First-principles data

The band of the rock of CH3 bonded to Si (the highest in wavenumber of 3 such; 3 modes per cell) at the reacting site before the step O-SiMe3* + Al2Me6 → O-Al2Me5* + SiMe4 (earlier: SiMe3(NMe2) binds at O-H and loses NMe2 as HNMe2) on (101) surface of α-cristobalite SiO2 with 4.9 Q³ silanols/nm² (cell area 1.6 nm²) was studied in r2SCAN+rVV10 (remark: not checked against measurements), where its IR band intensity per simulation cell (electric field along the surface normal) equals 18 km/mol.

Within DFT (PBEsol), the band of the O-H stretch of OH bonded to two Hf (the higher in wavenumber of 2 such; one mode per cell) at the reacting site after the step O-H* + O-MoO2Cl* → (O)2MoO2* + HCl (earlier: MoO2Cl2 binds at O-H and loses Cl as HCl) on OH-terminated monoclinic HfO2(001) (7.6 bridging OH nm⁻²) (cell area 1.1 nm²) (remark: not checked against measurements; the product may have lower forms) is found to have an IR band intensity per simulation cell (electric field along the surface normal) of 14 km/mol.

The band of the O-H stretch of weakly hydrogen-bonded OH bonded to Ga and In (one mode per cell) at the reacting site before the step O-H* + O-SiH3* → (O)2SiH2* + H2 (earlier: SiH3(NiPr2) binds at O-H and loses NiPr2 as HNiPr2) on a-InGaZnO4 (6.9 OH/nm²) (cell area 1.2 nm²) was studied in DFT (PBEsol) (remark: not checked against measurements; one small patch, and a learned potential made the glass; rough, from few k-points), where its IR intensity per cell summed over both in-plane directions equals 460 km/mol.

The band of the scissor of NH2 bonded to Si (3 modes per cell) at the reacting site after the step N-H* + Hf(MeCp)2Me(OMe) → N-Hf(MeCp)2(OMe)* + CH4 on β-Si3N4(0001) with 6.0 NH2 and 6.0 NH per nm² (1.5 nm² cell) was studied in DFT (PBEsol) (remark: not checked against measurements; the product may have lower forms; rough, from few k-points), where its IR intensity per cell summed over both in-plane directions equals 18 km/mol.